Calculated properties

TiSi$_{2}$ [#70], chemical (antisite) disorder, S$_{LRO}$ = 0.51, versus 1 for the ordered crystal and 0 for random site occupancy; DFT-PBEsol (remark: the lattice partly rebuilt itself on relaxing; a cell changed shape, which a film might not allow; not fully relaxed); closest Ti···Ti contact: 2.55 Å; smallest separation between any titanium atom and its nearest silicon neighbour: 2.42 Å; closest Si···Si contact: 2.27 Å
Al$_{3}$Ti [#139], vacancies created by randomly removing Al atoms, D0₂₂ structure, 12.0 defects per 100 lattice sites, i.e. 16% of the Al sublattice; DFT-PBEsol (remark: the lattice partly rebuilt itself on relaxing; a cell changed shape, which a film might not allow; not fully relaxed); closest Ti···Ti contact: 2.54 Å; smallest separation between any titanium atom and its nearest aluminum neighbour: 2.54 Å; closest Al···Al contact: 2.46 Å